First-principles data

α-Al2O3 (R-3c), Ga on Al's site next to interstitial H, charge -1, atom: Al with 1 H at 1.75 Å and 6 O at 1.87 to 2.09 Å, 1.8 Å from the defect by PBEsol ΔSCF on r2SCAN geometries (remark: such values missed their lab check, which had only other elements) => core-level Al 2p binding-energy shift (relative to the perfect crystal) -0.36 eV
2H-AlN, defect pair of a N-site vacancy and Al-site Zn, charge 0, atom: Al with 3 N at 1.87 to 1.88 Å, 1.9 Å from the defect by r2SCAN ΔSCF (remark: such values missed their lab check, which had only other elements) => core-level Al 2p binding-energy shift (relative to the perfect crystal) 0.24 eV, initial-state part of the Al 2p shift (relative to the perfect crystal) 0.67 eV, final-state (screening) part of the Al 2p shift (relative to the perfect crystal) -0.43 eV